DFT results

## Au4LuZr (C2/m)
PET-MAD-S 1.6 (machine-learned potential) results
enthalpy of formation: -0.76 eV atom⁻¹

## BaHf2O6Sr (I-42m)
MACE-MPA-0 (machine-learned potential) results
volume per atom: 14.4 Å^3/atom

## (11-20) CuPt-ordered GaInP2 surface, slab thickness = 8.1 Å
PBEsol+D3(BJ) results
IP: 5.35 eV

## Co4Mn3P4W (Pm)
MACE-MPA-0 (machine-learned potential) results
volume per atom: 11.4 Å^3/atom

## C3Nb4Ta2 (C2/m), neutral Nb-site vacancy (V_Nb) (site 2 of 2), 27 atoms per supercell, pure elements as reference
SevenNet-0 (machine-learned potential) results
formation energy E_f: 3.73 eV

## SSeSn (C2/m), sheet, 2L
HSE06@PBE results
conduction band minimum below the vacuum level: 5.07 eV

## (100) CoNiSi6Ti surface (I4mm), slab thickness = 5.5 Å
DFT-PBE results
WF: 4.62 eV

## Sn2SeSO8, sheet
DFT-PBEsol results
remark: doubtful
conduction band minimum below the vacuum level: 4.29 eV

## BiSbTe3 (R3m), sheet, 2L
r2SCAN+rVV10 results
remark: doubtful
conduction band minimum below the vacuum level: 4.26 eV

## (010) PtSi2Ti surface (Pmc21), slab thickness = 4.7 Å
DFT-PBE results
surface energy σ: 1.23 J/m²

## (001) Cl2Ga surface (Pnna), slab thickness = 9.5 Å
PET-OMat-S (machine-learned potential) results
surface energy σ: 0.01 J/m²

## (101) GaNaTe2 surface (I4/mcm), slab thickness = 7.8 Å
HSE06@PBE results
calculated band gap: 1.74 eV

## Al5Cu (Cmmm)
DFT-PBEsol results
cell length a: 3.920 angstrom
unit-cell edge length b: 11.66 angstrom
length of lattice vector c: 3.997 angstrom

## PbCdS2 (Pmn21), Bi substituting for Pb, 12.5% Bi
DFT-PBEsol results
cell length a: 3.878 angstrom
unit-cell edge length b: 7.119 angstrom
length of lattice vector c: 6.803 angstrom
⟨d_NN⟩ (dopant site, 6-fold coordination): 2.857 angstrom
relative change in mean atomic volume: -0.626 %

## (100) IrRe3 surface (I4/mmm), slab thickness = 3.9 Å
r2SCAN+rVV10 results
DOS within ~0.2 eV of E_F: 1.347 states/eV per atom

## (010) AgAl5Cu4 surface (Cm), slab thickness = 8.2 Å
DFT-r2SCAN results
DOS within ~0.2 eV of E_F: 0.321 states/eV per atom